First-principles data

[DFT (r2SCAN)] RuAl (space group Pm-3m), free-standing 2.95 nm thick (110) film, 14 atomic layers, 300 K, current along [1-10] (remark: not checked against measurements; magnetic here, unlike the bulk, perhaps spuriously; functionals differ widely on its moments): ballistic conductance per width G/W at -0.2 eV relative to the Fermi level = 39.7 G₀/nm, ballistic conductance per width G/W at -0.1 eV relative to the Fermi level = 37.4 G₀/nm, ballistic conductance per width G/W at +0.1 eV relative to the Fermi level = 32.4 G₀/nm, ballistic conductance per width G/W at +0.2 eV relative to the Fermi level = 28.8 G₀/nm
[DFT (r2SCAN)] Ir (space group #225), freestanding 0.67 nm thick membrane with (111) surface orientation, made, slab of 3 atomic layers, ordered F adlayer (7.8 atoms/nm²) on the top surface, 300 K, transport along [10-1] (remark: not checked against measurements): ballistic electrical conductance per unit transverse length = 13.3 G₀/nm, ballistic conductance normalised to cross-sectional area = 1.54 ×10¹⁵ S/m², ballistic conductance per area normalized to the bulk value = 0.769, conductivity normalised by its bulk value at the same constant τ = 0.578, ballistic conductance relative to the clean film along the same crystal direction = 0.733
[PBEsol + non-self-consistent spin-orbit coupling on rescaled r²SCAN geometries] MoP (space group #187), freestanding 1.11 nm thick membrane with (0001) surface orientation, made, thickness 7 atomic layers, two Mo-terminated surfaces, plus an ordered top-side N adlayer, areal density 5.5 at./nm², T = 300 K, I ∥ [1-100] (remark: not checked against measurements): ballistic conductance per width G/W at -0.2 eV relative to the Fermi level = 8.02 G₀/nm, ballistic conductance per width G/W at -0.1 eV relative to the Fermi level = 7.95 G₀/nm, ballistic conductance per width G/W at +0.1 eV relative to the Fermi level = 7.04 G₀/nm, ballistic conductance per width G/W at +0.2 eV relative to the Fermi level = 6.19 G₀/nm
[PBEsol on rescaled r²SCAN geometries] Mo (space group #229), freestanding 0.73 nm thick membrane with (111) surface orientation, made, 8 atomic layers thick, [1-21] transport direction, T = 300 K (remark: not checked against measurements): ballistic electrical conductance per unit transverse length = 7.13 G₀/nm, ballistic conductance normalised to cross-sectional area = 0.765 ×10¹⁵ S/m², ballistic conductance per area normalized to the bulk value = 0.598, conductivity normalised by its bulk value at the same constant τ = 0.241
[RPBE on rescaled r²SCAN geometries] Cu (space group #225), freestanding 1.86 nm thick membrane with (111) surface orientation, made, slab of 9 atomic layers, ordered H adlayer (9 atoms/nm²) on the top surface, 300 K, transport along [1-21] (remark: not checked against measurements): ballistic electrical conductance per unit transverse length = 21.0 G₀/nm, ballistic conductance normalised to cross-sectional area = 0.853 ×10¹⁵ S/m², ballistic conductance per area normalized to the bulk value = 0.795, conductivity normalised by its bulk value at the same constant τ = 0.591, ballistic conductance relative to the clean film along the same crystal direction = 0.812